DFT results

SevenNet-l3i5+D3(BJ) (machine-learned potential) predicts that the neutral Va_Ba defect in BaCaZnTe3 (barium calcium zinc telluride) (Cmcm) (36-atom supercell, elemental reference states) has a formation enthalpy of 4.52 eV.
hybrid DFT (HSE06) predicts that a (100)-oriented film of intermetallic ScAu8Ag2 (slab thickness of about 14 Å, indexed in the ordered cell, Ag atoms nearest the surface replaced with Cu) (remark: doubtful) has a D(E) averaged from about 0.2 eV below to about 0.2 eV above E_F of 0.223 states/eV per atom.
DFT (r2SCAN) predicts that the Sb_Cu defect in tetragonal SrCuO2 (dopant: Sb, 12.5%) has a unit-cell parameter a of 3.953 angstrom, a length of lattice vector c of 3.461 angstrom, an average distance from the dopant site to its 4 nearest neighbors of 2.057 angstrom and a relative change in volume per atom of 2.789 %.
DFT (r2SCAN) predicts that MgZnCd3STe4 (Cc) has a mean atomic volume of 31.2 Å3/atom.
DFT (r2SCAN) gives the (10-10) surface of Mg2Co3Ga (P63/mmc) (12.6 Å film) a magnetization M of 0.73 μB per atom.
DFT (PBEsol) gives the La_Nb defect in cubic Laves phase NbCo2 (1 in every 8 substituted) a substitution energy E_sub of 1.42 eV.
PET-OMat-S (machine-learned potential) gives Co6Ga4SnGe3 (cobalt gallium tin germanide) (C2) a mean atomic volume of 13.9 Å3/atom.
hybrid DFT (HSE06) gives the (110) surface of Pb2SeTe (P2/m) (3.8 Å film) an IP of 4.46 eV.
DFT (PBEsol) gives the neutral Ti_W defect in WTiC2 (tungsten titanium carbide) (Pmm2) (32-atom supercell) a D(E) averaged from about 0.4 eV below to about 0.4 eV above E_F of 0.747 states/eV per atom.
r²SCAN+D3(BJ) gives an atomically thin sheet of W2MoS6 (tungsten molybdenum sulfide) (Cm) (layer count 2) a calculated minimum vertical band gap of 1.334 eV.
rMS-RPBEl predicts that intermetallic Zr7TaHg8 (C2/m) (far configuration) has a D(E) averaged from about 0.4 eV below to about 0.4 eV above E_F of 0.866 states/eV per atom.
hybrid DFT (HSE06) predicts that intermetallic Ba2CuZn(110) (Amm2) (9.8 Å thick film) (remark: doubtful: it includes the strain energy of another functional's geometry) has a γ_surf of 0.42 J/m2.
MS1 predicts that the neutral Hf_Zr defect in HfZr2V2N5 (hafnium zirconium vanadium nitride) (R-3m) (40-atom supercell, elemental reference states) (remark: doubtful: it includes the strain energy of another functional's geometry) has a formation enthalpy of -2.50 eV.
hybrid DFT (HSE06) predicts that intermetallic Sc3RuPt2 (P4/mmm) has a D(E) averaged from about 0.4 eV below to about 0.4 eV above E_F of 0.306 states/eV per atom.
PET-OMAD-S (machine-learned potential) predicts that the (110) surface of Ti2MoAu (Fm-3m) (8.9 Å film) has a γ_surf of 2.03 J/m2.
HSE12 gives a (001)-oriented surface of Co4InO8 (cobalt indium oxide) (F-43m) (4.1 Å thick film) (remark: doubtful: differences from other cells or methods may come from unequal k-meshes, smearings or other settings) a calculated electronic band gap of 2.36 eV.
DFT (r2SCAN) predicts that the neutral Va_La defect in LaTiO3 (lanthanum titanium oxide) (P-1) (30-atom supercell) (remark: doubtful: the average over energy may be far from the value at the Fermi level itself, and can even change the other way) has a D(E) averaged from about 0.4 eV below to about 0.4 eV above E_F of 0.158 states/eV per atom.
DFT (r2SCAN) predicts that BiGaO3 (bismuth gallium oxide) (Pnma) has an enthalpy of formation of -1.63 eV atom⁻¹.
DFT-LDA gives the N_O defect (2-fold site) in NiV2O6 (nickel vanadium oxide) (Amm2) (dopant: N, 16.7%) a total magnetization of the cell of 3 μB and a max. atomic spin moment m_s of 1.607 μB.
r²SCAN+D3(BJ)-ATM gives In2Ga3N3As2(010) (Cm) (5.4 Å thick film) a γ_surf of 0.92 J/m2.
PBEsol+DMFT gives Pd substituting for Ag in Zr3Ag (Pm-3n) (25% Pd) a largest local d moment surviving at long times in the paramagnet of 0.029 μB and an instantaneous d-shell moment (maximum over sites) of 0.835 μB.
DFT (r2SCAN) gives the (110) surface of MoCoGa (F-43m) (11.8 Å film) a mean nearest-neighbour distance of 2.360 angstrom, a film thickness t from the outermost nuclear positions of 9.981 angstrom and a shortest interatomic distance d_min of 2.315 angstrom.
vdW-DF3-opt1 gives a neutral Ag-on-In antisite in AgInGa2 (P4/mmm) (32-atom cell, from the pure elements) (remark: doubtful: it includes the strain energy of another functional's geometry) a formation enthalpy of 0.15 eV.
optPBE-vdW predicts that the (11-20) surface of YCu3P2 (P-3m1) (7.9 Å film) (remark: doubtful: it includes the strain energy of another functional's geometry) has a γ_surf of 1.01 J/m2.
hybrid DFT (HSE06) predicts that the neutral Ge_Pd defect in Ca3PdGa3Ge2 (calcium palladium gallium germanide) (P31m) (54-atom supercell) has a D(E) averaged from about 0.4 eV below to about 0.4 eV above E_F of 0.200 states/eV per atom.
rev-vdW-DF2 predicts that the neutral Va_In defect in Sr5InGe2 (strontium indium germanide) (Fmmm) (32-atom supercell) has a D(E) averaged from about 0.4 eV below to about 0.4 eV above E_F of 0.681 states/eV per atom.
r²SCAN+rVV10 predicts that As substituting for Se (site 2 of 2) in Mo4SSe2Te5 (Cm) (1 in 4) has a substitution energy E_sub of 1.31 eV.
hybrid DFT (HSE06) gives the N_O defect in MgHOF (Pnma) (1 in every 8 substituted) a unit-cell parameter a of 10.17 angstrom, a b lattice parameter of 3.075 angstrom, a length of lattice vector c of 4.697 angstrom, a mean separation between the doped site and its nearest neighbour (NN) of 1.016 angstrom and a relative change in volume per atom of 1.226 %.
r²SCAN+D3(BJ) predicts that ZrH2S2 (C2/m) has a calculated electronic band gap of 1.47 eV.
hybrid DFT (HSE06) gives NiGeP3(010) (Cc) (21.1 Å thick film) a WF of 4.60 eV.
DFT (r2SCAN) predicts that the Mn_Cu defect in delafossite CuInO2 (R-3m) (1 in every 7 substituted) has a unit-cell parameter a of 3.317 angstrom, a length of lattice vector c of 17.56 angstrom, an average distance from the dopant site to its 2 nearest neighbors of 1.901 angstrom and a relative change in volume per atom of 1.356 %.
DFT-LDA gives Se substituting for S (site 3 of 4) in WSnS4 (P-3m1) (1 in 24) a calculated ε(lowest unoccupied) − ε(highest occupied) of 0.000 eV.